Within r2SCAN, Sn$_3$PbHgSe$_5$ [Cm, monoclinic] (remark: doubtful: the cells may differ in a second way, such as a distortion that only some of them made, so their differences needn't come from the stated change) is found to have a volume per atom of 27.4 Å3/atom. A sodium-for-scandium substitution in Sc2C [P-3m1, #164] (1 in 18) was studied in HSE06, where its substitution energy E$_{sub}$ equals 2.49 eV. Within PBEsol, the (11-20) surface of Sr3Bi2 [P-3m1] (8.4 Å film) is found to have an ionization potential of 3.33 eV. Within rev-vdW-DF2, a sheet of Hf2Ta2S3Se5 [Pm] (1 layer) is found to have an average DOS within approximately ±0.2 eV of the Fermi level of 0.433 states/eV per atom. Zr$_2$PtGe$_2$ [C2/m, monoclinic] was studied in HSE06, where its theoretical bandgap energy equals 0.00 eV. Within LDA, the UPS (100) surface [P4/nmm, tetragonal] (film thickness 14.8 Å) is found to have an average DOS within approximately ±0.2 eV of the Fermi level of 1.947 states/eV per atom, a spin polarization P close to the Fermi level of 62.93 % and a max. atomic spin moment m$_s$ of 1.974 μ_B. Cs$_{Rb}$ in RbKPtTe$_2$ [Imm2, orthorhombic] (1-in-8 replacement) was studied in evGW0@r2SCAN, where its theoretical largest energy gap near the Fermi level equals 2.072 eV and its theoretical occupied-unoccupied gap equals 2.072 eV. Within r2SCAN, La$_{Y}$ in Y$_3$Ni$_6$Al$_2$ [Im$\bar{3}$m, cubic] (1-in-12 replacement) is found to have an average DOS within approximately ±0.4 eV of the Fermi level of 0.623 states/eV per atom. The (100) surface of ScNiSn [Pnma] (13.2 Å film) was studied in LDA, where its electron work function equals 4.23 eV. Ga substituting for Zn in Mg3ZnO4 [Imm2] (1 in 8) was studied in r2SCAN+D3(BJ)-ATM+SOC, where its theoretical largest energy gap near the Fermi level equals 2.991 eV and its theoretical occupied-unoccupied gap equals 0.000 eV. Sb$_{Ge}$ (site 2 of 2) in Sn$_2$GeSi$_5$ [P3m1, trigonal] (1-in-6 replacement) was studied in HSE06, where its theoretical occupied-unoccupied gap equals 0.000 eV. the Zr$_2$PtPdGa$_2$ (11$\bar{2}$0) surface [P$\bar{6}$m2, hexagonal] (film thickness 4.5 Å) was studied in HSE06, where its electron work function equals 4.36 eV. Within OFR2, PdNiGe$_2$ [P2$_1$/m, monoclinic] (remark: doubtful: it includes the strain energy of another functional's geometry) is found to have a ΔE$_f$ of -0.36 eV/atom. Within mBEEF, a (110) slab of MgSc$_2$Ir (approximately 9 Å thick, indexed in the ordered unit cell, with Co on the outermost Ir sites) is found to have an average DOS within approximately ±0.2 eV of the Fermi level of 0.803 states/eV per atom. Within HISS, an isolated sheet of TeSe$_2$ is found to have a theoretical largest energy gap near the Fermi level of 1.053 eV and a theoretical occupied-unoccupied gap of 1.053 eV. Neutral F$_{i}$ in Ba$_2$ZrTiO$_6$ [Fm$\bar{3}$m, cubic] (simulation box of 30 atoms) was studied in SOGGA, where its total spin moment m$_s$ of the cell equals 1 μ_B and its max. atomic spin moment m$_s$ equals 0.467 μ_B. Rb2NaErF6 [Fm-3m] was studied in HISS (remark: doubtful), where its theoretical largest energy gap near the Fermi level equals 8.100 eV. Nb$_{Sc}$ in YScPt$_2$ [Fm$\bar{3}$m, cubic] (1-in-8 replacement) was studied in SCAN+rVV10 (remark: doubtful: it includes the strain energy of another functional's geometry), where its substitution energy E$_{sub}$ equals 2.29 eV. Within HSE06, LaZrSbO$_6$ [P312, trigonal] is found to have a CBM effective mass of 0.55 m0. Neutral V$_{Sb}$ (site 1 of 6) in In$_5$Ga$_2$AsSb$_6$ [Cm, monoclinic] (supercell size: 42 atoms, reference: pure elements) was studied in r2SCAN (remark: doubtful), where its defect formation energy equals 2.29 eV. The (100) surface of Cu2Ge3O8 [C2/m] (14.4 Å film) was studied in HSE06 (remark: not the ground state), where its E$_{surf}$ equals 0.55 J/m^2. Within r2SCAN-L, the CaPd$_4$Ge$_2$ (001) surface [P4$_2$/mnm, tetragonal] (film thickness 5.8 Å) is found to have an electron work function of 4.03 eV. Within BEEF-vdW, the (100) surface of BaIrRhSi2 [I-4m2] (8.2 Å film) is found to have an electron work function of 3.92 eV. Within MS-PBEl, O substituting for N in Ni3ZnN [Pm-3m] (1 in 8) (remark: doubtful: it includes the strain energy of another functional's geometry) is found to have a substitution energy E$_{sub}$ of -0.81 eV.